Simulation summary

When a boron interstitial defect in β-silicon nitride (q = +1, defect density 1×10²⁰ cm⁻³, without phonon-carrier scattering) is calculated with PBEsol (partly with r2SCAN force constants) + T-matrix and Boltzmann transport (remark: the same calculation in r2SCAN missed its lab check on dopants that give free carriers; the defect's scattering is probably a little low; this method makes the pure crystal's conductivity far too high), the phonon thermal conductivity normal to the c-axis at 300 K is 61.9 W/mK and the lattice thermal conductivity along the c axis at 300 K is 131 W/mK.
We ran HSE06 (partly with r2SCAN force constants) + T-matrix and Boltzmann transport on a silver-for-silicon substitution in beta-silicon carbide (charge q = 0, 2S = 3, n_def = 1×10²⁰ cm⁻³) (remark: the same calculation in r2SCAN missed its lab check; leaves out scattering by the defect's spin or reorientation; may not be converged in the phonon mesh; from a small supercell, whose images affect the defect strongly) and found that its κ_lat at 300 K with the defects modeled as pure mass disorder is 224 W/mK and its lattice thermal conductivity at 300 K with defect scattering from force-constant changes only is 293 W/mK.
We ran HSE06 (partly with r2SCAN force constants) + T-matrix and Boltzmann transport on a bromine substitutional in diamond (carbon) (q = +1, without phonon-carrier scattering) (remark: the same calculation in r2SCAN missed its lab check on dopants that give free carriers; rough, as it's largely extrapolated to long waves; from a small supercell, whose images affect the defect strongly; the force constants are rough) and found that its κL at 300 K with 1 × 10²¹ defects/cm³ is 126 W/mK.
We ran PBEsol (partly with r2SCAN force constants) + T-matrix and Boltzmann transport on Sb on Al's site in α-Al2O3 (R-3c) (charge -2, Sb relaxed off the site, no free-carrier scattering, 1e20 defects/cm³) (remark: the same calculation in r2SCAN missed its lab check on dopants that give free carriers; the defect's scattering is probably a little low; may not be converged in the phonon mesh; the change in the bonds probably reaches beyond the atoms calculated) and found that its phonon thermal conductivity normal to the c-axis at 300 K is 22.3 W/mK and its lattice thermal conductivity along the c axis at 300 K is 22.4 W/mK.
When an antimony-for-arsenic substitution in zinc-blende aluminum arsenide (uncharged defects, concentration 1×10^20 cm^-3) is calculated with r2SCAN + T-matrix and Boltzmann transport (remark: this method missed its lab check), the κ_lat at 300 K with the defects modeled as pure mass disorder is 59.3 W/mK and the lattice thermal conductivity at 300 K with defect scattering from force-constant changes only is 81.6 W/mK.
When interstitial Li in ZnInGaO4 (R3m) (ordered model, charge +1, no free-carrier scattering, 1e20 defects/cm³, averaged over directions) is calculated with r2SCAN + T-matrix and Boltzmann transport (remark: this method missed its lab check on dopants that give free carriers; the defect's scattering is probably a little low; the real, disordered material conducts heat much less well), the LTC at 300 K with the defect modelled as massless and altering only the interatomic force constants is 21.7 W/mK.
We ran HSE06 (partly with r2SCAN force constants) + T-matrix and Boltzmann transport on an indium-for-aluminum substitution in wurtzite aluminum nitride (neutral defect, directionally averaged) (remark: the same calculation in r2SCAN missed its lab check) and found that its lattice thermal conductivity at 300 K for a defect concentration of 1 × 10¹⁷ cm⁻³ is 338 W/mK, its phonon thermal conductivity at 300 K and a defect density of 1 × 10¹⁸ cm⁻³ is 324 W/mK, its lattice thermal conductivity at 300 K for a defect concentration of 1 × 10¹⁹ cm⁻³ is 262 W/mK, its κph (T = 300 K, N_def = 1 × 10²⁰ cm⁻³) is 139 W/mK and its κL at 300 K with 1 × 10²¹ defects/cm³ is 43.0 W/mK.
We ran PBEsol (partly with r2SCAN force constants) + T-matrix and Boltzmann transport on a rhenium substitutional in c-silicon (q = -1, without phonon-carrier scattering) (remark: the same calculation in r2SCAN missed its lab check on dopants that give free carriers; rough, as it's largely extrapolated to long waves; from a small supercell, whose images affect the defect strongly) and found that its κL at 300 K with 1 × 10²¹ defects/cm³ is 15.1 W/mK.
We ran r2SCAN + T-matrix and Boltzmann transport on a cadmium-for-zinc substitution in wurtzite zinc oxide (direction-averaged, at a neutral defect density of 1e20 cm^-3) (remark: this method missed its lab check) and found that its phonon thermal conductivity at 300 K with mean free paths limited to 20 nm by boundary scattering is 9.69 W/mK, its phonon thermal conductivity at 300 K with mean free paths limited to 100 nm by boundary scattering is 17.2 W/mK and its phonon thermal conductivity at 300 K with mean free paths limited to 1000 nm by boundary scattering is 25.5 W/mK.
When a hydrogen interstitial defect in beta-gallium(III) oxide (charge state +1, free-carrier scattering neglected, defect concentration 1 × 10²⁰ cm⁻³, directionally averaged) is calculated with r2SCAN + T-matrix and Boltzmann transport (remark: this method missed its lab check on dopants that give free carriers; the defect's scattering is probably a little low), the phonon thermal conductivity at 300 K with mean free paths limited to 20 nm by boundary scattering is 5.73 W/mK, the phonon thermal conductivity at 300 K with mean free paths limited to 100 nm by boundary scattering is 9.40 W/mK and the phonon thermal conductivity at 300 K with mean free paths limited to 1000 nm by boundary scattering is 14.4 W/mK.